Compound	Symmetry	Theory	Result
Cr₂PdPt₆	C2/m, no. 12	r2SCAN	magnetic moment per atom 0.00 μ_B/atom
Sr₃Zn₄Ga₂	C2/m, no. 12	r2SCAN	Sr 4d projected DOS at the Fermi level (states/eV per Sr atom) 0.65; Zn 3d projected DOS at the Fermi level (states/eV per Zn atom) 0.009; Ga 4s projected DOS at the Fermi level (states/eV per Ga atom) 0.031; Ga 4p projected DOS at the Fermi level (states/eV per Ga atom) 0.46
HfZnGe	I4/mmm, no. 139	r2SCAN	C11 203 GPa; C12 98.2 GPa; C13 63.5 GPa; C33 252 GPa; C44 37.2 GPa; C66 111 GPa
Rb₂LiAuH₄	Fddd, no. 70	r2SCAN	energy above the hull (EAH) 45 meV per atom; cohesive energy E_c 2.27 eV/atom; density 4.06 g cm⁻³; ΔH_f (incl. SOC) -0.299 eV/atom
SnSbO2Br	Cmcm	r2SCAN	per-atom electron population of the occupied Sn(5s) states 1.8; occupied Sn 5s band center relative to the valence band maximum -4.44 eV; per-atom electron population of the occupied Sn(5p) states 1.1; occupied Sn 5p band center relative to the valence band maximum -3.88 eV; per-atom electron population of the occupied Sb(5s) states 1.6; occupied Sb 5s band center relative to the valence band maximum -7.17 eV
UNiGe	Pnma, no. 62	r2SCAN	cell volume per atom 17.9 Å3/atom
C₁₀H₈CdN₆S₂	Cmce, no. 64	r2SCAN+rVV10	per-atom electron population of the occupied H(1s) states 0.6; occupied H 1s band center relative to the valence band maximum -6.39 eV; per-atom electron population of the occupied S(3p) states 4.3; occupied S 3p band center relative to the valence band maximum -1.68 eV
LaAu₃	Fm3̄m, no. 225	r2SCAN	DOS(E_F) 0.25 per eV per atom
SnO(SeO3)	Ima2	r2SCAN	mean Bader basin volume V_Bader of Sn 10.6 Å³; mean Bader basin volume V_Bader of Se 15.2 Å³; mean Bader basin volume V_Bader of O 15.3 Å³
IrPdIn2	P4/mmm	r2SCAN	DOS(E_F) 0.38 per eV per atom
tin(IV) selenide (SnSe₂)	Ibam, no. 72	r2SCAN+rVV10	mean Bader basin volume V_Bader of Sn 20.4 Å³; mean Bader basin volume V_Bader of Se 38.7 Å³
ZnAl2Te3Se	P1	r2SCAN+SOC	energy separation between the VBM and the split-off band 0.72 eV; valence-band spin splitting 0.00 meV; valence-band linear Rashba/Dresselhaus spin-splitting coefficient 0.09 eV Å; magnitude of the conduction-band spin splitting 5 meV; spin-splitting parameter α of the conduction band 0.28 eV Å